Simulation summary

| Crystal | System | Theory | Remark | Core-level C 1s binding-energy shift (relative to C bonded to 2 C and F in gaseous C4F6, after adding the adsorbate-free surface's work function) [eV] |
|---|---|---|---|---|
| clean Rh(111) surface | C atom (bonded to F and 2 C, and to Rh of the surface; one of 2 alike) of intact adsorbed hexafluorobutadiene, adsorbate coverage of 1.01 per nm² | RPBE ΔSCF on r²SCAN+rVV10 geometries | not checked against measurements | -3.55 |